Computed values

Task: estimate the HSE06 result for In3Ga5P7As (Cm, No. 8).
Answer: theoretical widest DOS gap near the Fermi level EF 1.757 eV and theoretical E_LUMO − E_HOMO 1.757 eV

Task: estimate the HSE06@PBE result for the neutral S self-interstitial (S_{i}) in Cd6S5Se (Cm, No. 8) (24-atom supercell).
Answer: theoretical widest DOS gap near the Fermi level EF 1.653 eV and theoretical E_LUMO − E_HOMO 1.653 eV

Q: What does optB88-vdW give for a neutral vacant Sn site (VSn) (next to 5 S and 1 Se) in a sheet of Sn2PtS5Se (27-atom supercell)?
A: The theoretical widest DOS gap near the Fermi level EF is 0.670 eV and the theoretical E_LUMO − E_HOMO is 0.670 eV.

Q: What does DD-RSH-CAM give for Na3HS2O8 (P21/c)?
A: The theoretical widest DOS gap near the Fermi level EF is 10.84 eV and the theoretical E_LUMO − E_HOMO is 10.84 eV.

Task: estimate the B3PW91 result for a Bi atom occupying a Te lattice site (BiTe) (5-fold site) in beta-TeI (substituted fraction x = 1/12).
Answer: theoretical widest DOS gap near the Fermi level EF 1.076 eV, theoretical E_LUMO − E_HOMO 1.076 eV, total spin magnetic moment of the cell 1 μ_B and largest single-site spin moment (m_max) 0.276 μ_B
When undoped TeI (β, C2/m) is measured, the band gap is 0.78 eV (single crystal, thermal gap from conductivity, electrical conductivity vs temperature).

Q: What does revPBE0 give for YScTi2O7 (C2, No. 5)?
A: The theoretical widest DOS gap near the Fermi level EF is 6.256 eV and the theoretical E_LUMO − E_HOMO is 6.256 eV.

Task: estimate the B1WC result for Cd substituting for Tl in BaTl2S2 (R-3m) (1 in 14) (remark: doubtful).
Answer: theoretical widest DOS gap near the Fermi level EF 0.839 eV

Q: What does r2SCAN+D4 give for an Al atom occupying a Hg lattice site (AlHg) (next to 1 Cl and 1 P) in Hg2PCl2 (C2/m, No. 12) (substituted fraction x = 1/12)?
A: The theoretical widest DOS gap near the Fermi level EF is 2.109 eV and the theoretical E_LUMO − E_HOMO is 0.000 eV.

Task: estimate the HSE06 result for Cl substituting for Se in a sheet of MoSSe (1 in 12).
Answer: theoretical widest DOS gap near the Fermi level EF 1.784 eV and theoretical E_LUMO − E_HOMO 0.000 eV

Task: estimate the PBEsol+SOC result for a neutral vacant Sn site (VSn) (site 2 of 2) in Sn3Si3N8 (C2, No. 5) (28-atom supercell) (remark: doubtful).
Answer: theoretical widest DOS gap near the Fermi level EF 0.666 eV

Task: estimate the r²SCAN result for an Al atom occupying a Zn lattice site (AlZn) (site 1 of 2) in MgHg3Zn2S6 (Cm, No. 8) (substituted fraction x = 1/6).
Answer: theoretical widest DOS gap near the Fermi level EF 1.100 eV and theoretical E_LUMO − E_HOMO 0.000 eV

Task: estimate the DD-PBE0 result for Sb substituting for P (next to 4 In) in In5GaP4As2 (P-4m2) (1 in 8).
Answer: theoretical widest DOS gap near the Fermi level EF 0.542 eV and theoretical E_LUMO − E_HOMO 0.542 eV

Task: estimate the HSE06 result for a Ru atom occupying a Rh lattice site (RuRh) in half-Heusler ScRhTe (substituted fraction x = 1/8).
Answer: theoretical widest DOS gap near the Fermi level EF 0.905 eV and theoretical E_LUMO − E_HOMO 0.000 eV

Task: estimate the PBE0 result for Rb4I4Cl23F (Cm) (remark: doubtful: the cell may not be fully relaxed).
Answer: theoretical widest DOS gap near the Fermi level EF 3.165 eV and theoretical E_LUMO − E_HOMO 3.165 eV

Q: What does HSE06+D3(BJ) give for a neutral vacant Br site (Va_{Br}) in VBr2 (P-3m1, No. 164) (27-atom supercell) (remark: not the ground state)?
A: The theoretical widest DOS gap near the Fermi level EF is 2.150 eV, the theoretical E_LUMO − E_HOMO is 2.150 eV, the total spin magnetic moment of the cell is 28 μ_B and the largest single-site spin moment (m_max) is 2.833 μ_B.

Task: estimate the RS-DDH result for an O atom occupying a F lattice site (OF) in PdPbF6 (R-3, No. 148) (substituted fraction x = 1/24) (remark: doubtful).
Answer: theoretical widest DOS gap near the Fermi level EF 3.093 eV

Q: What does r2SCANh give for a neutral H vacancy (6-fold site) in Fr2MgH4 (I4/mmm) (35-atom cell)?
A: The theoretical widest DOS gap near the Fermi level EF is 2.353 eV, the theoretical E_LUMO − E_HOMO is 1.074 eV, the total spin magnetic moment of the cell is 1 μ_B and the largest single-site spin moment (m_max) is 0.023 μ_B.

Q: What does optPBE-vdW give for RbLiBr2 (P4/nmm, No. 129)?
A: The theoretical widest DOS gap near the Fermi level EF is 3.987 eV and the theoretical E_LUMO − E_HOMO is 3.987 eV.

Q: What does PBEsol give for KNaGdTaO5 (P4/nmm, No. 129)?
A: The theoretical widest DOS gap near the Fermi level EF is 2.845 eV and the theoretical E_LUMO − E_HOMO is 2.845 eV.

Q: What does HSE06 give for Mg substituting for Zn (next to 1 S and 3 Se) in Cd2Zn3SSe4 (C2) (1 in 9)?
A: The theoretical widest DOS gap near the Fermi level EF is 2.118 eV and the theoretical E_LUMO − E_HOMO is 2.118 eV.

Q: What does DD-PBE0 give for potassium-site rubidium in Cs2 F6 K1 Rh1 (Fm3̄m, no. 225) (1 of 4 replaced)?
A: The theoretical widest DOS gap near the Fermi level EF is 7.614 eV and the theoretical E_LUMO − E_HOMO is 7.614 eV.

Task: estimate the HSE06 result for a neutral vacant Se site (VSe) (site 2 of 5) in K2Y4Cu4Se9 (C2/m, No. 12) (38-atom supercell).
Answer: theoretical widest DOS gap near the Fermi level EF 1.599 eV and theoretical E_LUMO − E_HOMO 1.599 eV

Q: What does HSE06 give for CsICl6 (R-3m, No. 166)?
A: The theoretical widest DOS gap near the Fermi level EF is 2.859 eV and the theoretical E_LUMO − E_HOMO is 2.859 eV.

Task: estimate the HSE06 result for Ba6HfO8 (Fm-3m, No. 225).
Answer: theoretical widest DOS gap near the Fermi level EF 3.713 eV and theoretical E_LUMO − E_HOMO 3.713 eV